Q: What does TASK give for Cd4 Hg1 S4 Te1 (space group Imm2)?
A: The conduction-band effective mass is 0.17 m₀.

Task: estimate the TASK result for Cd1 Mg1 S1 Se1 (space group P$\bar{4}$m2).
Answer: harmonic mean of the directional hole effective masses 0.616 m₀

Task: estimate the PBEsol result for S5 Se1 Y4 (space group P$\bar{1}$).
Answer: Voigt–Reuss–Hill shear modulus 31.21 GPa, E$_{Hill}$ 78.86 GPa, maximum zone-centre vibrational frequency of the computational cell 305.9 cm⁻¹, enthalpy of mixing ΔH$_{mix}$ from the C2/c end members Y$_{2}$Se$_{3}$ and Y$_{2}$S$_{3}$ -3.332 meV per atom, VRH Poisson's ratio 0.264 and longitudinal sound velocity v$_{l}$ (polycrystalline) 5.018 km s⁻¹

Task: estimate the optB86b-vdW result for the Sc-Zr-Cu-Zn compound ScZrCuZn (space group P4mm).
Answer: DOS within ~0.2 eV of E$_{F}$ 1.110 states/eV per atom, average Fermi velocity 1.970 10⁵ m/s, spin polarisation of the electronic states near the Fermi level 1.17 % and maximum site-projected spin moment 0.189 μ_B

Q: What does BEEF-vdW give for tetragonal LiAuMoO4 (space group I-4, no. 82)?
A: The lowest ω$_{opt}$(Γ) (< 0 if imaginary) is -62.30 cm⁻¹.

Task: estimate the PBEsol result for AuAlS2 (space group I-42d).
Answer: harmonic mean of the directional hole effective masses 0.437 m₀

Task: estimate the PET-OMAD-S (machine-learned potential) result for the Ba-Au-Cu compound Ba$_{2}$AuCu (space group R3m) (-1.2% uniaxial strain along [1-100]) (remark: without LO-TO splitting).
Answer: highest-frequency Γ mode without LO–TO splitting 151 cm⁻¹

Task: estimate the GFN1-xTB (tight binding) result for the tin germanide SnGe$_{3}$ (space group Cm).
Answer: maximum zone-centre vibrational frequency of the computational cell 248.3 cm⁻¹

Task: estimate the SevenNet-0 (machine-learned potential) result for Pd9Al2Cd (space group P-3m1).
Answer: bulk elastic modulus 156 GPa

Q: What does HSE06 give for the vanadium manganese silicide VMn$_{2}$Si (space group Fm$\bar{3}$m) (at 7.5 GPa)?
A: The lowest ω$_{opt}$(Γ) (< 0 if imaginary) is 275.6 cm⁻¹.

Q: What does r2SCAN give for Ge1 In4 S1 Te6 (space group P$\bar{3}$m1) (remark: doubtful: it includes the strain energy of another functional's geometry)?
A: The enthalpy of formation is -0.32 eV atom⁻¹.

Q: What does PET-OMat-S+D3(BJ) (machine-learned potential) give for 3R-AgAlO$_{2}$ (+1% biaxial strain in the (0001) plane, other dimensions held)?
A: The energy relative to the unstrained structure is 2.521 meV per atom and the mean in-plane stress (negative in compression) is 3.563 GPa.